DFT results

Ga₄NAsSb₂ (No. 156) was studied in OFR2, where its electronic DOS in a window of about ±0.2 eV centered on the Fermi energy equals 0.192 states/eV per atom.
ordered Ga₀.₅Al₀.₅Sb (No. 186) was studied in HSE06+D3(BJ) (remark: doubtful), where its electronic DOS in a window of about ±0.2 eV centered on the Fermi energy equals 0.149 states/eV per atom.
La₆In₂C (No. 225) (P = 1.5 GPa) was studied in GGA-PBEsol, where its electronic DOS in a window of about ±0.2 eV centered on the Fermi energy equals 0.929 states/eV per atom.
Within GGA-PBEsol, NbO₂ (No. 141) ((001)-plane biaxial strain: +1.5%) is found to have an electronic DOS in a window of about ±0.2 eV centered on the Fermi energy of 0.279 states/eV per atom, an energy relative to the unstrained structure of 11.00 meV per atom and a mean biaxial stress (tension positive) of 9.831 GPa.
Within GGA-PBEsol, CaPtFeGe₂ (No. 119) (same cell size and shape as CaCuFeGe₂) is found to have an electronic DOS in a window of about ±0.2 eV centered on the Fermi energy of 0.464 states/eV per atom.
CaRh3Si2 (P6/mmm) was studied in HSE, where its electronic DOS in a window of about ±0.2 eV centered on the Fermi energy equals 0.239 states/eV per atom, its VRH shear modulus G equals 93.89 GPa, its E_VRH equals 237.2 GPa, its elastic constant C11 equals 266.8 GPa, its elastic constant C12 equals 75.70 GPa and its elastic constant C13 equals 128.1 GPa.
La₄AsPTe₂ (No. 25) (biaxially strained by -3% in the (001) plane, cell otherwise fixed) was studied in optB88-vdW, where its electronic DOS in a window of about ±0.2 eV centered on the Fermi energy equals 0.294 states/eV per atom.
Within TM, cubic perovskite BaFeO₃ is found to have an electronic DOS in a window of about ±0.2 eV centered on the Fermi energy of 0.231 states/eV per atom, a spin polarisation in the vicinity of the Fermi level of -18.02 % and a highest spin magnetic moment among all atomic sites of 2.936 Bohr magnetons.
Ga2AlN2P (P3m1) (at 10 GPa) was studied in GGA-PBEsol, where its electronic DOS in a window of about ±0.2 eV centered on the Fermi energy equals 0.114 states/eV per atom.
Sc5PSe4 (I4/m) was studied in vdW-DF-cx, where its electronic DOS in a window of about ±0.2 eV centered on the Fermi energy equals 0.501 states/eV per atom.
Mn2FeRh2CoAl2 (P-4m2) was studied in r²SCAN, where its electronic DOS in a window of about ±0.2 eV centered on the Fermi energy equals 0.394 states/eV per atom, its spin polarisation in the vicinity of the Fermi level equals -1.45 % and its highest spin magnetic moment among all atomic sites equals 3.585 Bohr magnetons.
MoPt₃ (No. 59) was studied in r2SCAN+SOC, where its electronic DOS in a window of about ±0.2 eV centered on the Fermi energy equals 0.684 states/eV per atom.
Within GGA-PBEsol, Ni₂Pt (No. 164) (same cell size and shape as Ir₂Pt) is found to have an electronic DOS in a window of about ±0.2 eV centered on the Fermi energy of 1.899 states/eV per atom, an average band velocity magnitude at E_F of 2.384 10⁵ m/s, a spin polarisation in the vicinity of the Fermi level of -78.05 %, a VRH shear modulus G of 55.39 GPa, an E_VRH of 139.1 GPa and an elastic constant C11 of 210.9 GPa.
Ta₃Pd (No. 65) (P = 8 GPa) was studied in HSE, where its electronic DOS in a window of about ±0.2 eV centered on the Fermi energy equals 0.733 states/eV per atom, its average band velocity magnitude at E_F equals 4.970 10⁵ m/s, its VRH shear modulus G equals 55.23 GPa, its E_VRH equals 153.9 GPa, its Poisson's ratio (Voigt–Reuss–Hill average) equals 0.393 and its longitudinal wave velocity of the polycrystalline aggregate equals 4.379 km s⁻¹.
IrCu₅ (No. 155) ((10-10)-plane biaxial strain: -0.75%) was studied in HSE12s, where its electronic DOS in a window of about ±0.2 eV centered on the Fermi energy equals 0.277 states/eV per atom, its energy relative to the unstrained structure equals 0.957 meV per atom and its mean biaxial stress (tension positive) equals -1.672 GPa.
Within r²SCAN, Ni4Pt4Cu (I4/mmm) (+3% biaxial strain in the (110) plane) is found to have an electronic DOS in a window of about ±0.2 eV centered on the Fermi energy of 1.067 states/eV per atom, a spin polarisation in the vicinity of the Fermi level of -63.83 % and a highest spin magnetic moment among all atomic sites of 0.879 Bohr magnetons.
LiNiI₄ (No. 10) was studied in PBEsol+SOC, where its electronic DOS in a window of about ±0.2 eV centered on the Fermi energy equals 0.648 states/eV per atom, its highest spin magnetic moment among all atomic sites equals 0.736 Bohr magnetons and its max. abs. orbital moment on a single atom equals 0.029 Bohr magnetons.
Nb₃Ag₄ (No. 139) was studied in BLYP, where its electronic DOS in a window of about ±0.2 eV centered on the Fermi energy equals 0.697 states/eV per atom.
Within DFT-LDA, WAs₂ (No. 12) ((100)-plane biaxial strain: +2.4%) is found to have an electronic DOS in a window of about ±0.2 eV centered on the Fermi energy of 0.359 states/eV per atom, an energy relative to the unstrained structure of 16.37 meV per atom and a mean biaxial stress (tension positive) of 6.628 GPa.
Mo₂Co (No. 140) (-2.25% uniaxial deformation along [110], cell otherwise fixed) was studied in GGA-PBEsol, where its electronic DOS in a window of about ±0.2 eV centered on the Fermi energy equals 1.055 states/eV per atom, its energy relative to the unstrained structure equals 9.515 meV per atom and its longitudinal stress in uniaxial tension (+) or compression (−) equals -10.33 GPa.
WTaMoNi₅ (No. 8) was studied in vdW-DF-C09, where its electronic DOS in a window of about ±0.2 eV centered on the Fermi energy equals 1.067 states/eV per atom.
Ag₉Cu (No. 83) ((100)-plane biaxial strain: +3%) was studied in r²SCAN, where its electronic DOS in a window of about ±0.2 eV centered on the Fermi energy equals 0.262 states/eV per atom, its energy relative to the unstrained structure equals 6.344 meV per atom and its mean biaxial stress (tension positive) equals 1.861 GPa.
Within r²SCAN, MoTlBr₆ (No. 225) is found to have an electronic DOS in a window of about ±0.2 eV centered on the Fermi energy of 0.942 states/eV per atom, a spin polarisation in the vicinity of the Fermi level of 100 % and a highest spin magnetic moment among all atomic sites of 0.998 Bohr magnetons.
L12 UAl₃ (+1.5% [001] uniaxial strain) was studied in DFT-LDA (remark: not the ground state), where its electronic DOS in a window of about ±0.2 eV centered on the Fermi energy equals 1.590 states/eV per atom, its spin polarisation in the vicinity of the Fermi level equals 37.76 % and its highest spin magnetic moment among all atomic sites equals 1.652 Bohr magnetons.
Within SOGGA, ScP (No. 194) (NiAs-type input structure) is found to have an electronic DOS in a window of about ±0.2 eV centered on the Fermi energy of 0.181 states/eV per atom and an average band velocity magnitude at E_F of 5.206 10⁵ m/s.
Y4AlSb5 (I4/m) was studied in r²SCAN, where its electronic DOS in a window of about ±0.2 eV centered on the Fermi energy equals 0.268 states/eV per atom.
Zr₂Ta₅ (No. 139) (same cell size and shape as Ti₂Ta₅) was studied in GAM, where its electronic DOS in a window of about ±0.2 eV centered on the Fermi energy equals 1.349 states/eV per atom.
Au₂AgCu₂Sn₂ (No. 12) was studied in HSE (remark: doubtful), where its electronic DOS in a window of about ±0.2 eV centered on the Fermi energy equals 0.259 states/eV per atom.
Ta₄W₂Mo₃ (No. 164) was studied in GGA-PBEsol, where its electronic DOS in a window of about ±0.2 eV centered on the Fermi energy equals 0.568 states/eV per atom.
UCoP₂ (No. 129) (+3% uniaxial deformation along [001], cell otherwise fixed) was studied in r²SCAN, where its electronic DOS in a window of about ±0.2 eV centered on the Fermi energy equals 0.663 states/eV per atom, its spin polarisation in the vicinity of the Fermi level equals 59.40 % and its highest spin magnetic moment among all atomic sites equals 2.150 Bohr magnetons.
TaTi₂W₃Al₂ (No. 5) was studied in r2SCAN+rVV10, where its electronic DOS in a window of about ±0.2 eV centered on the Fermi energy equals 1.027 states/eV per atom.
AgCu₅ (No. 155) was studied in optB88-vdW, where its electronic DOS in a window of about ±0.2 eV centered on the Fermi energy equals 0.318 states/eV per atom.